Calculated properties

r²SCAN run on Ga2 Mg3 Zn1 in #72 finished: interband ε2 (0.5 eV) = 44, interband ε2 (0.75 eV) = 36, interband ε2 (1 eV) = 32, interband ε2 (1.25 eV) = 20, interband ε2 (1.5 eV) = 18, interband ε2 (2 eV) = 53
r²SCAN run on Ag1 Au2 Mg1 Zn1 in #11 finished: interband ε2 (3 eV) = 6.2, interband ε2 (5 eV) = 3.7
r²SCAN run on Mg3Pd4Sn in I4/mmm finished: interband ε2 (0.5 eV) = 51, interband ε2 (0.75 eV) = 24, interband ε2 (1 eV) = 16, interband ε2 (1.25 eV) = 7.1, interband ε2 (1.5 eV) = 4.3, interband ε2 (2 eV) = 4.4
r²SCAN run on Ge1 Pd4 Sn3 in #6 finished: interband ε2 (3 eV) = 13, interband ε2 (5 eV) = 8.0
r²SCAN run on Y2Ir3PtGe4 in P-4m2 finished: interband ε2 (0.5 eV) = 44, interband ε2 (0.75 eV) = 46, interband ε2 (1 eV) = 41, interband ε2 (1.25 eV) = 33, interband ε2 (1.5 eV) = 23, interband ε2 (2 eV) = 13
r²SCAN run on In3 La4 Zn1 in #123 finished: interband ε2 (0.5 eV) = 32, interband ε2 (0.75 eV) = 37, interband ε2 (1 eV) = 37, interband ε2 (1.25 eV) = 33, interband ε2 (1.5 eV) = 32, interband ε2 (2 eV) = 25
r²SCAN run on TiNb4B6 in Cmmm finished: interband ε2 (0.5 eV) = 66, interband ε2 (0.75 eV) = 45, interband ε2 (1 eV) = 38, interband ε2 (1.25 eV) = 32, interband ε2 (1.5 eV) = 26, interband ε2 (2 eV) = 19
r²SCAN run on Al8 Ge1 Rh2 in #12 finished: interband ε2 (3 eV) = 25, interband ε2 (5 eV) = 9.5